With DFT-r2SCAN, we obtain for a thin film exposing the (100) face of Zn2In3 (approximately 11 Å thick) an electronic density of states near the Fermi level (within about 0.2 eV) of 0.412 states/eV per atom.
Calculations on Zr2Si (I4/mcm) with TM yield an electronic density of states near the Fermi level (within about 0.4 eV) of 0.582 states/eV per atom.
Calculations on SrCa6Mg2 (P4/mmm) with DFT-HSE06 yield an electronic density of states near the Fermi level (within about 0.4 eV) of 0.862 states/eV per atom.
With SevenNet-0 (machine-learned potential), we obtain for a neutral Cu interstitial in Ga5AlAs2Sb4 (Pmm2) (24-atom cell, from the pure elements) an E_form of 0.87 eV.